Relaxed structures from a DFT study of CH3CH2CH2C adsorbed on Co/Si-terminated CoSi2(110)

They can include metastable forms and reference structures, such as a clean host or a free molecule. Learned potentials proposed many of the starting structures, and made any amorphous part.

A slab (C4Co30H7Si60), relaxed in rev-vdW-DF2 with the first 54 atoms held:
101
Lattice="11.3475 0 0 -3.7825 10.6985 0 0 0 25" pbc="T T F"
Co 0 0 6
Si 6.935 0.446 6
Si 9.456 1.337 6
Co 5.043 1.783 6
Si 0.63 2.229 6
Si 3.152 3.12 6
Co -1.261 3.566 6
Si 5.674 4.012 6
Si 8.195 4.904 6
Co 3.783 5.349 6
Si -0.63 5.795 6
Si 1.891 6.687 6
Co -2.522 7.132 6
Si 4.413 7.578 6
Si 6.935 8.47 6
Co 2.522 8.915 6
Si -1.891 9.361 6
Si 0.63 10.253 6
Si 1.261 0.446 7.891
Co 8.195 0.892 7.891
Si 3.783 1.337 7.891
Si 6.304 2.229 7.891
Co 1.891 2.675 7.891
Si 8.826 3.12 7.891
Si 0 4.012 7.891
Co 6.935 4.458 7.891
Si 2.522 4.904 7.891
Si 5.043 5.795 7.891
Co 0.63 6.241 7.891
Si 7.565 6.687 7.891
Si -1.261 7.578 7.891
Co 5.674 8.024 7.891
Si 1.261 8.47 7.891
Si 3.782 9.361 7.891
Co -0.63 9.807 7.891
Si 6.304 10.253 7.891
Co 0 0 9.783
Si 6.935 0.446 9.783
Si 9.456 1.337 9.783
Co 5.043 1.783 9.783
Si 0.63 2.229 9.783
Si 3.152 3.12 9.783
Co -1.261 3.566 9.783
Si 5.674 4.012 9.783
Si 8.195 4.904 9.783
Co 3.783 5.349 9.783
Si -0.63 5.795 9.783
Si 1.891 6.687 9.783
Co -2.522 7.132 9.783
Si 4.413 7.578 9.783
Si 6.935 8.47 9.783
Co 2.522 8.915 9.783
Si -1.891 9.361 9.783
Si 0.63 10.253 9.783
Co 8.188 0.894 11.63
Co 6.947 4.46 11.623
Co 0.615 6.236 11.623
Co 5.669 8.018 11.629
Si 1.26 0.442 11.685
Si 3.792 1.338 11.697
Si 6.284 2.236 11.708
Co 1.894 2.683 11.667
Si 8.831 3.124 11.691
Si -0.02 4.015 11.693
Si 2.529 4.931 11.703
Si 5.034 5.779 11.704
Si 7.572 6.686 11.685
Si -1.274 7.567 11.692
Si 1.293 8.454 11.711
Si 3.778 9.36 11.701
Co -0.621 9.799 11.665
Si 6.304 10.251 11.685
Si 6.965 0.46 13.543
Si 9.462 1.365 13.511
Si 0.54 2.236 13.494
Si 3.172 3.133 13.51
Si 4.47 7.592 13.542
Si 6.961 8.439 13.525
Si -1.951 9.304 13.495
Si 0.668 10.251 13.507
Co 7.558 10.694 13.547
Co 5.037 1.777 13.581
Co 10.049 3.623 13.583
Si 5.678 4.022 13.62
Si 7.945 4.835 13.607
Co 3.781 5.363 13.572
Si -0.404 5.883 13.593
Si 1.876 6.687 13.627
Co 8.833 7.063 13.574
Co 2.556 8.917 13.585
C 9.452 5.338 14.608
H 8.129 2.921 15.91
C -1.855 5.443 16.139
H 7.352 5.291 16.441
H -1.741 6.509 16.401
H -0.942 4.939 16.504
C 8.21 3.352 16.919
C 8.275 4.877 16.885
H 9.113 2.93 17.388
H 7.336 3.006 17.492
H 8.314 5.262 17.918

A slab (C4Co30H7Si60), relaxed in rev-vdW-DF2 with the first 54 atoms held:
101
Lattice="11.3475 0 0 -3.7825 10.6985 0 0 0 25" pbc="T T F"
Co 0 0 6
Si 6.935 0.446 6
Si 9.456 1.337 6
Co 5.043 1.783 6
Si 0.63 2.229 6
Si 3.152 3.12 6
Co -1.261 3.566 6
Si 5.674 4.012 6
Si 8.195 4.904 6
Co 3.783 5.349 6
Si -0.63 5.795 6
Si 1.891 6.687 6
Co -2.522 7.132 6
Si 4.413 7.578 6
Si 6.935 8.47 6
Co 2.522 8.915 6
Si -1.891 9.361 6
Si 0.63 10.253 6
Si 1.261 0.446 7.891
Co 8.195 0.892 7.891
Si 3.783 1.337 7.891
Si 6.304 2.229 7.891
Co 1.891 2.675 7.891
Si 8.826 3.12 7.891
Si 0 4.012 7.891
Co 6.935 4.458 7.891
Si 2.522 4.904 7.891
Si 5.043 5.795 7.891
Co 0.63 6.241 7.891
Si 7.565 6.687 7.891
Si -1.261 7.578 7.891
Co 5.674 8.024 7.891
Si 1.261 8.47 7.891
Si 3.782 9.361 7.891
Co -0.63 9.807 7.891
Si 6.304 10.253 7.891
Co 0 0 9.783
Si 6.935 0.446 9.783
Si 9.456 1.337 9.783
Co 5.043 1.783 9.783
Si 0.63 2.229 9.783
Si 3.152 3.12 9.783
Co -1.261 3.566 9.783
Si 5.674 4.012 9.783
Si 8.195 4.904 9.783
Co 3.783 5.349 9.783
Si -0.63 5.795 9.783
Si 1.891 6.687 9.783
Co -2.522 7.132 9.783
Si 4.413 7.578 9.783
Si 6.935 8.47 9.783
Co 2.522 8.915 9.783
Si -1.891 9.361 9.783
Si 0.63 10.253 9.783
Co 8.183 0.889 11.623
Co 6.942 4.452 11.637
Co 5.677 8.03 11.634
Co -0.615 9.809 11.625
Si 1.253 0.419 11.704
Si 3.798 1.332 11.688
Si 6.296 2.222 11.692
Co 1.887 2.666 11.66
Si 8.848 3.111 11.708
Si -0.009 4.011 11.697
Si 2.523 4.906 11.684
Si 5.043 5.794 11.687
Co 0.622 6.247 11.662
Si 7.569 6.686 11.7
Si -1.292 7.591 11.712
Si 1.272 8.479 11.69
Si 3.773 9.363 11.688
Si 6.312 10.27 11.703
Si 0.621 2.22 13.514
Si 3.229 3.11 13.495
Si 5.661 3.973 13.511
Si 8.173 4.888 13.538
Co 3.787 5.35 13.548
Si -0.661 5.797 13.511
Si 1.944 6.738 13.498
Si 4.377 7.603 13.518
Si 6.888 8.459 13.536
Si 7.183 0.531 13.605
Si 9.451 1.329 13.625
Co 5.066 1.722 13.578
Co -1.251 3.572 13.582
Co 8.793 7.127 13.586
Co 2.506 8.979 13.575
Si -1.881 9.359 13.627
Si 0.394 10.167 13.601
Co 7.565 10.687 13.572
C 1.901 10.695 14.596
C 1.903 10.667 16.125
H 7.05 1.62 16.418
H 5.347 2.082 16.406
H 2.61 9.891 16.473
H 0.904 10.353 16.478
C 6.05 1.31 16.769
C 6.024 1.246 18.293
H 6.74 0.499 18.67
H 5.025 0.967 18.662
H 6.287 2.216 18.736

A slab (C4Co30H7Si60), relaxed in rev-vdW-DF2 with the first 54 atoms held:
101
Lattice="11.3475 0 0 -3.7825 10.6985 0 0 0 25" pbc="T T F"
Co 0 0 6
Si 6.935 0.446 6
Si 9.456 1.337 6
Co 5.043 1.783 6
Si 0.63 2.229 6
Si 3.152 3.12 6
Co -1.261 3.566 6
Si 5.674 4.012 6
Si 8.195 4.904 6
Co 3.783 5.349 6
Si -0.63 5.795 6
Si 1.891 6.687 6
Co -2.522 7.132 6
Si 4.413 7.578 6
Si 6.935 8.47 6
Co 2.522 8.915 6
Si -1.891 9.361 6
Si 0.63 10.253 6
Si 1.261 0.446 7.891
Co 8.195 0.892 7.891
Si 3.783 1.337 7.891
Si 6.304 2.229 7.891
Co 1.891 2.675 7.891
Si 8.826 3.12 7.891
Si 0 4.012 7.891
Co 6.935 4.458 7.891
Si 2.522 4.904 7.891
Si 5.043 5.795 7.891
Co 0.63 6.241 7.891
Si 7.565 6.687 7.891
Si -1.261 7.578 7.891
Co 5.674 8.024 7.891
Si 1.261 8.47 7.891
Si 3.782 9.361 7.891
Co -0.63 9.807 7.891
Si 6.304 10.253 7.891
Co 0 0 9.783
Si 6.935 0.446 9.783
Si 9.456 1.337 9.783
Co 5.043 1.783 9.783
Si 0.63 2.229 9.783
Si 3.152 3.12 9.783
Co -1.261 3.566 9.783
Si 5.674 4.012 9.783
Si 8.195 4.904 9.783
Co 3.783 5.349 9.783
Si -0.63 5.795 9.783
Si 1.891 6.687 9.783
Co -2.522 7.132 9.783
Si 4.413 7.578 9.783
Si 6.935 8.47 9.783
Co 2.522 8.915 9.783
Si -1.891 9.361 9.783
Si 0.63 10.253 9.783
Co 8.18 0.89 11.624
Co 1.888 2.669 11.633
Co 0.622 6.244 11.639
Co -0.617 9.812 11.625
Si 1.253 0.429 11.703
Si 3.794 1.335 11.691
Si 6.291 2.218 11.692
Si 8.857 3.107 11.712
Si -0.005 4.009 11.701
Co 6.943 4.449 11.661
Si 2.522 4.905 11.687
Si 5.042 5.793 11.685
Si 7.574 6.685 11.697
Si -1.283 7.588 11.709
Co 5.679 8.032 11.66
Si 1.268 8.474 11.689
Si 3.769 9.365 11.687
Si 6.311 10.279 11.703
Si 0.678 2.239 13.538
Si 3.186 3.098 13.514
Si 5.623 3.962 13.496
Si 8.221 4.896 13.515
Co 3.778 5.349 13.548
Si -0.613 5.804 13.533
Si 1.904 6.728 13.516
Si 4.335 7.59 13.495
Si 6.944 8.478 13.514
Co 0.001 0.01 13.573
Si 7.16 0.529 13.597
Si 9.442 1.333 13.626
Co 5.06 1.723 13.58
Co -1.23 3.567 13.587
Co 8.812 7.122 13.581
Co 2.495 8.977 13.572
Si -1.886 9.363 13.622
Si 0.385 10.153 13.612
C 1.877 10.689 14.608
H 3.003 0.825 15.932
C 1.96 10.662 16.139
H 6.808 0.024 16.42
H 5.198 2.046 16.366
H 1.604 9.68 16.503
C 3.463 0.868 16.932
C 4.972 1.083 16.86
H -0.56 10.624 17.45
H 2.974 1.689 17.477
H 5.376 1.162 17.884

A slab (C4Co30H7Si60), relaxed in rev-vdW-DF2 with the first 54 atoms held:
101
Lattice="11.3475 0 0 -3.7825 10.6985 0 0 0 25" pbc="T T F"
Co 0 0 6
Si 6.935 0.446 6
Si 9.456 1.337 6
Co 5.043 1.783 6
Si 0.63 2.229 6
Si 3.152 3.12 6
Co -1.261 3.566 6
Si 5.674 4.012 6
Si 8.195 4.904 6
Co 3.783 5.349 6
Si -0.63 5.795 6
Si 1.891 6.687 6
Co -2.522 7.132 6
Si 4.413 7.578 6
Si 6.935 8.47 6
Co 2.522 8.915 6
Si -1.891 9.361 6
Si 0.63 10.253 6
Si 1.261 0.446 7.891
Co 8.195 0.892 7.891
Si 3.783 1.337 7.891
Si 6.304 2.229 7.891
Co 1.891 2.675 7.891
Si 8.826 3.12 7.891
Si 0 4.012 7.891
Co 6.935 4.458 7.891
Si 2.522 4.904 7.891
Si 5.043 5.795 7.891
Co 0.63 6.241 7.891
Si 7.565 6.687 7.891
Si -1.261 7.578 7.891
Co 5.674 8.024 7.891
Si 1.261 8.47 7.891
Si 3.782 9.361 7.891
Co -0.63 9.807 7.891
Si 6.304 10.253 7.891
Co 0 0 9.783
Si 6.935 0.446 9.783
Si 9.456 1.337 9.783
Co 5.043 1.783 9.783
Si 0.63 2.229 9.783
Si 3.152 3.12 9.783
Co -1.261 3.566 9.783
Si 5.674 4.012 9.783
Si 8.195 4.904 9.783
Co 3.783 5.349 9.783
Si -0.63 5.795 9.783
Si 1.891 6.687 9.783
Co -2.522 7.132 9.783
Si 4.413 7.578 9.783
Si 6.935 8.47 9.783
Co 2.522 8.915 9.783
Si -1.891 9.361 9.783
Si 0.63 10.253 9.783
Co 8.18 0.89 11.625
Co 1.888 2.668 11.634
Co 0.623 6.246 11.636
Co -0.618 9.81 11.624
Si 1.253 0.428 11.703
Si 3.792 1.335 11.688
Si 6.293 2.22 11.69
Si 8.857 3.107 11.712
Si -0.004 4.012 11.7
Co 6.944 4.451 11.663
Si 2.522 4.904 11.687
Si 5.042 5.793 11.684
Si 7.575 6.688 11.697
Si -1.282 7.587 11.708
Co 5.678 8.032 11.66
Si 1.269 8.476 11.692
Si 3.768 9.366 11.688
Si 6.312 10.279 11.704
Si 0.677 2.239 13.536
Si 3.188 3.095 13.518
Si 5.62 3.959 13.498
Si 8.227 4.902 13.51
Co 3.778 5.348 13.548
Si -0.607 5.81 13.539
Si 1.903 6.724 13.511
Si 4.337 7.587 13.494
Si 6.945 8.478 13.514
Co 0 0.011 13.572
Si 7.171 0.531 13.601
Si 9.446 1.34 13.627
Co 5.059 1.72 13.575
Co -1.228 3.572 13.586
Co 8.816 7.126 13.582
Co 2.5 8.976 13.577
Si -1.885 9.369 13.626
Si 0.382 10.166 13.607
C 5.665 0.005 14.597
C 5.672 0.024 16.126
H 2.348 8.627 16.37
H 0.623 8.997 16.434
H 6.654 0.395 16.472
H 4.923 0.754 16.485
C 1.614 9.356 16.762
C 1.681 9.402 18.286
H 2.675 9.726 18.63
H 1.481 8.413 18.722
H 0.94 10.106 18.694

A slab (C4Co30H7Si60), relaxed in rev-vdW-DF2 with the first 54 atoms held:
101
Lattice="11.3475 0 0 -3.7825 10.6985 0 0 0 25" pbc="T T F"
Co 0 0 6
Si 6.935 0.446 6
Si 9.456 1.337 6
Co 5.043 1.783 6
Si 0.63 2.229 6
Si 3.152 3.12 6
Co -1.261 3.566 6
Si 5.674 4.012 6
Si 8.195 4.904 6
Co 3.783 5.349 6
Si -0.63 5.795 6
Si 1.891 6.687 6
Co -2.522 7.132 6
Si 4.413 7.578 6
Si 6.935 8.47 6
Co 2.522 8.915 6
Si -1.891 9.361 6
Si 0.63 10.253 6
Si 1.261 0.446 7.891
Co 8.195 0.892 7.891
Si 3.783 1.337 7.891
Si 6.304 2.229 7.891
Co 1.891 2.675 7.891
Si 8.826 3.12 7.891
Si 0 4.012 7.891
Co 6.935 4.458 7.891
Si 2.522 4.904 7.891
Si 5.043 5.795 7.891
Co 0.63 6.241 7.891
Si 7.565 6.687 7.891
Si -1.261 7.578 7.891
Co 5.674 8.024 7.891
Si 1.261 8.47 7.891
Si 3.782 9.361 7.891
Co -0.63 9.807 7.891
Si 6.304 10.253 7.891
Co 0 0 9.783
Si 6.935 0.446 9.783
Si 9.456 1.337 9.783
Co 5.043 1.783 9.783
Si 0.63 2.229 9.783
Si 3.152 3.12 9.783
Co -1.261 3.566 9.783
Si 5.674 4.012 9.783
Si 8.195 4.904 9.783
Co 3.783 5.349 9.783
Si -0.63 5.795 9.783
Si 1.891 6.687 9.783
Co -2.522 7.132 9.783
Si 4.413 7.578 9.783
Si 6.935 8.47 9.783
Co 2.522 8.915 9.783
Si -1.891 9.361 9.783
Si 0.63 10.253 9.783
Co 1.885 2.686 11.635
Co 6.934 4.468 11.649
Co 0.646 6.244 11.626
Co 5.657 8.021 11.626
Co -0.638 9.802 11.64
Si 1.254 0.452 11.698
Co 8.205 0.888 11.657
Si 3.782 1.34 11.684
Si 6.302 2.229 11.684
Si 8.833 3.126 11.698
Si -0.024 4.022 11.71
Si 2.538 4.916 11.707
Si 5.021 5.797 11.703
Si 7.572 6.711 11.704
Si -1.269 7.558 11.703
Si 1.268 8.467 11.682
Si 3.775 9.355 11.684
Si 6.333 10.24 11.71
Si 6.887 0.399 13.497
Si 9.478 1.336 13.512
Co 5.039 1.785 13.547
Si 0.652 2.248 13.541
Si 3.164 3.15 13.505
Si 5.619 4.024 13.505
Si 8.184 4.904 13.524
Si -1.861 9.366 13.529
Si 0.677 10.236 13.507
Co 0.028 0.01 13.583
Co 10.072 3.563 13.583
Co 3.761 5.408 13.615
Si -0.624 5.803 13.623
Si 1.653 6.583 13.612
Co -2.523 7.136 13.572
Si 4.658 7.649 13.604
Si 6.925 8.473 13.628
Co 2.539 8.854 13.559
C 3.139 7.166 14.604
H 3.799 4.651 15.978
C 3.086 7.351 16.128
H 2.47 8.243 16.34
H 1.579 5.831 16.457
H 4.102 7.588 16.492
C 2.532 6.156 16.914
C 3.507 4.989 16.989
H 3.069 4.122 17.504
H 4.432 5.276 17.514
H 2.283 6.5 17.932
